{"compound": "Al0.9La0.1O1.5 deposited on InGaAs2", "method": "dielectric-dependent PBE0", "remark": "a learned potential made the glass; this method failed its lab check", "calculated band gap of the dielectric [eV]": 7.063}
{"compound": "PdPb2 on AlGaAs2(110)", "method": "DFT-r2SCAN", "areal energy density of the interface [J m⁻²]": 0.70}
{"compound": "sulfur substituted for arsenic at the interface of Al0.25Ga0.75As grown on GaAs(001)", "system": "0.78×10¹⁴ atoms/cm²", "method": "DFT-r2SCAN", "bulk-to-interface segregation energy ΔE_seg (GaAs bulk reference) [eV]": -0.09, "bulk-to-interface segregation energy ΔE_seg (Al0.25Ga0.75As bulk reference) [eV]": 0.00}
{"compound": "crystalline MoV/HfO2 interface, with 2 interfacial O atoms per nm²", "method": "DFT-r2SCAN", "remark": "a learned potential made the glass; this method failed its lab check", "Φm,eff [eV]": 4.047}
{"compound": "ZrCr2 on O-terminated diamond(001)", "method": "r2SCAN with HSE06 band edges", "remark": "this method failed its lab check", "n-type barrier height [eV]": 3.02, "p-type barrier height [eV]": 2.28}
{"compound": "amorphous Zr0.7Si0.3O2 on Si", "method": "DFT-r2SCAN", "remark": "a learned potential made the glass; this method failed its lab check", "insulator density [g/cc]": 4.330, "ε∞ of the gate dielectric": 3.728}
{"compound": "Ho0.7Ti0.3O1.2N0.3 deposited on GaN", "method": "r2SCAN with hybrid band edges", "remark": "a learned potential made the glass; 4f levels left out", "hole barrier height [eV]": 0.167}
{"compound": "Br as an interstitial at the interface of Si0.75Ge0.25 on Si(110)", "system": "0.6×10¹⁴ per cm²", "method": "DFT-r2SCAN", "remark": "another sort of site lies lower; the alloy is an ordered stand-in", "dopant segregation energy (interface minus Si bulk) [eV]": -0.12, "bulk-to-interface segregation energy ΔE_seg (Si0.75Ge0.25 bulk reference) [eV]": 0.00}
{"compound": "C in place of N at the interface of ZrB2(0001) on GaN(0001)", "system": "2.85×10¹⁴ per cm²", "method": "DFT-HSE06", "remark": "the reference site may not be converged; a lone dopant may differ; an idealized interface; the same calculation in r2SCAN failed its lab check on Si and Ge", "bulk-to-interface segregation energy ΔE_seg (GaN bulk reference) [eV]": -1.35}
{"compound": "ZrSi on diamond(110)", "method": "r2SCAN with HSE06 band edges", "remark": "this method failed its lab check", "n-type barrier height [eV]": 4.26, "p-type barrier height [eV]": 1.03}
{"compound": "N_Si substitutional impurity at the NiSi2(001)∥Si(001) interface", "system": "0.84×10¹⁴ atoms/cm²", "method": "DFT-r2SCAN", "remark": "another sort of site lies lower; a nearly equal site gives another shift; an idealized interface; this method failed its lab check", "dopant segregation energy (interface minus Si bulk) [eV]": -0.58, "bulk-to-interface segregation energy ΔE_seg (NiSi2 bulk reference) [eV]": -1.18, "change in n-type Schottky barrier height (doped − undoped) [eV]": 0.07}
{"compound": "β-Ga2O3/β-In0.25Ga1.75O3 on β-In0.25Ga1.75O3(001)", "method": "a dielectric-dependent hybrid+SOC", "remark": "this method failed a lab check: barrier for holes", "VBO (β-Ga2O3 − β-In0.25Ga1.75O3) [eV]": 0.046}
{"compound": "Pnnm CrB4 (100) on top of Pnma AlO2H (100)", "method": "r2SCAN+rVV10 with HSE06 band edges", "remark": "this method failed a lab check: a barrier's change between two metals on one substrate", "n-type barrier height [eV]": 2.83, "p-type barrier height [eV]": 5.02}
{"compound": "In0.625Ga0.375As0.875P0.125/InAs0.25P0.75 on InP(001)", "method": "HSE06+SOC", "CBO (InAs0.25P0.75 − In0.625Ga0.375As0.875P0.125) [eV]": 0.202, "VBO (In0.625Ga0.375As0.875P0.125 − InAs0.25P0.75) [eV]": 0.232, "calculated Eg(In0.625Ga0.375As0.875P0.125) [eV]": 0.659, "calculated Eg(InAs0.25P0.75) [eV]": 1.094}
{"compound": "CoSi2 on Si(110), with segregated Ag", "method": "DFT-r2SCAN", "areal energy density of the interface [J m⁻²]": 1.33}
{"compound": "Pm-3m TbMg(110) on Pnma YF3(010)", "method": "r2SCAN+rVV10", "remark": "this method failed a lab check: work of separation", "ideal work of separation (W_sep) [J m⁻²]": 0.74}
{"compound": "film of Cd (0001) on Mo2C (101)", "method": "r2SCAN+rVV10", "separation between the metal and substrate slabs [Å]": 1.98}
{"compound": "Fm-3m Cu (100) on P4/mbm Hf3Ge2 (100)", "method": "r2SCAN+rVV10", "ideal work of separation (W_sep) [J m⁻²]": 3.29, "shortest distance across the interface [Å]": 2.43, "interfacial contact potential [eV]": 1.24}
{"compound": "Y0.9B0.1O1.5 deposited on 4H-SiC", "method": "dielectric-dependent PBE0", "remark": "a learned potential made the glass", "calculated band gap of the dielectric [eV]": 5.947}
{"compound": "Fm-3m CaF2 (110) on P4/nmm PrOI (001)", "method": "r2SCAN+rVV10", "ideal work of separation (W_sep) [J m⁻²]": 0.21, "shortest distance across the interface [Å]": 3.35, "interfacial dipole shift [eV]": -0.04}
{"compound": "Ima2 Sr2In2O5 (100)/Pm-3m RbMnF3 (100) heterointerface", "method": "r2SCAN+rVV10 with HSE06 band edges", "VBO (Sr2In2O5 − RbMnF3) [eV]": 1.89, "CBO (Sr2In2O5 − RbMnF3) [eV]": -1.30}
{"compound": "HfS3 on GeH", "method": "r2SCAN+rVV10 with HSE06 band edges", "remark": "unreliable, as it has next to no gap; this method failed a lab check: barrier for holes", "VBO (GeH − HfS3) [eV]": 1.453}
{"compound": "I4/mmm Pt2Si(112) on R3m BaTiO3(11-20)", "method": "r2SCAN+rVV10 with HSE06 band edges", "remark": "this method failed a lab check: a barrier's change between two metals on one substrate", "n-type barrier height [eV]": 0.19, "p-type barrier height [eV]": 3.48}
{"compound": "film of Cr (110) on Ta-terminated Ta2B (001)", "method": "r2SCAN+rVV10", "remark": "this method failed its lab check", "separation work [J m⁻²]": 4.49, "min(W_sep, 2γ_metal) [J m⁻²]": 4.49, "contact angle [deg]": 64}